cubic magnesia (space group #225), neutral interstitial oxygen (O(i)), 54-atom supercell, Mg-rich conditions
functional: r²SCAN
E_f: 8.77 eV

Pt2GeSi (space group P21/m)
functional: PET-OMAD-S (machine-learned potential)
remark: without LO-TO splitting
highest optical phonon frequency at Γ: 380 1/cm

monoclinic ordered MoS1.75Se0.25 (space group #6), neutral molybdenum vacancy (VMo) (site 2 of 4), simulation box of 24 atoms
functional: PBE+D3(BJ)
average outward displacement of the defect's nearest neighbors: -0.026 angstrom
maximum host-atom displacement: 0.496 angstrom

Ag2MgGeTeS3 (space group Cc)
functional: PBEsol
CBM effective mass: 0.16 mₑ

monoclinic Pt2Pd2GeSi3 (space group #6), substitutional bismuth impurity at the silicon site (BiSi) (site 3 of 3), with 8.33% bismuth and -1.6% equibiaxial strain parallel to (001) in the ordered crystal's frame
functional: BLYP
density of states within about 0.4 eV of the Fermi energy: 0.310 states/eV per atom

orthorhombic ordered CaSn0.5Ge0.5 (space group #38), (010) surface plane, 4.6-Å-thick slab
functional: r²SCAN
computed energy band gap: 0.19 eV

monoclinic Na2TaNbO6 (space group #5)
functional: PBE
hole effective mass (harmonic mean over directions): 2.485 mₑ

trigonal In4TeSe2S (space group #156), substitutional phosphorus impurity at the sulfur site (PS), 1 out of 4
functional: PBE+D3(BJ)
remark: doubtful: the moment doesn't fit the electron count, so bands are partly filled on this k-mesh
computed highest occupied to lowest unoccupied eigenvalue gap: 0.000 eV

rhombohedral InGaS3 (space group #161), (11-20) surface plane, 6.4-Å-thick slab
functional: PW91
EA: 5.03 eV

half-Heusler HfNiSi
functional: HSE03
computed energy band gap: 0.77 eV

tetragonal lutetium niobate (space group #141)
functional: PET-OMAD-S (machine-learned potential)
average volume per atom: 14.1 Å3/atom

trigonal ordered Cd0.25Zn0.75O (space group #156), neutral oxygen vacancy (VO) (site 1 of 4), 32-atom supercell, referenced to the pure elements
functional: PBE
E_f: 3.76 eV

A15 Ti3Ir (space group Pm-3n), Ni substituting for Ir, 1 in 8
functional: PBE
energy of substitution: 1.56 eV

tetragonal Al4As3Bi (space group #115)
functional: PBE
average volume per atom: 25.7 Å3/atom

BaPbTi2O6 (space group Imm2), Fe substituting for Ti, 25% Fe
functional: PBE
total magnetic moment per cell: 4 μ_B
largest local spin magnetic moment μ_spin: 2.849 μ_B

ordered Mg0.5Cd0.5I2, neutral magnesium-on-cadmium antisite defect (MgCd) in a sheet, simulation box of 36 atoms
functional: PBEsol
computed max. energy gap near E_F: 2.395 eV
computed highest occupied to lowest unoccupied eigenvalue gap: 2.395 eV

orthorhombic CdZnSiO4 (space group #24), substitutional indium impurity at the silicon site (InSi), 1 out of 4
functional: PBE+D3
remark: doubtful
total magnetic moment per cell: 1 μ_B

AuGaGeSe4 (space group I-4)
functional: HSE06@PBE
computed max. energy gap near E_F: 1.255 eV
computed highest occupied to lowest unoccupied eigenvalue gap: 1.255 eV

trigonal Ge3C (space group #156), neutral carbon vacancy (VC) (site 1 of 2), simulation box of 32 atoms
functional: PBEsol
average outward displacement of the defect's nearest neighbors: -0.167 angstrom
maximum host-atom displacement: 0.559 angstrom

L12 Pd3Sn (space group Pm-3m), (111) surface, 11.5 Å film
functional: PBE
WF: 4.72 eV

Cd2Zn3S5 (space group R3m), (11-20) surface, 4.0 Å film
functional: PBE
EA: 3.64 eV

hexagonal TiMoTe4 (space group #187), substitutional bismuth impurity at the tellurium site (BiTe) (next to 3 Mo), 1 out of 16
functional: rev-vdW-DF2
density of states within about 0.4 eV of the Fermi energy: 0.598 states/eV per atom

rhombohedral dicalcium nitride (space group #166), (11-20) surface plane, 9.0-Å-thick slab
functional: PBE+D3(BJ)
remark: doubtful: it includes the strain energy of another functional's geometry
E_surf: 1.01 J m⁻²

gray antimony (Sb), neutral interstitial nitrogen atom (N(i)), simulation box of 32 atoms
functional: PBEsol
maximum host-atom displacement: 0.804 angstrom